Task: estimate the PBE result for MoTa2VO8 (molybdenum tantalum vanadium oxide) [Cm] (+1% biaxial strain in the (001) plane).
Answer: net magnetic moment μ 0.25 μB/atom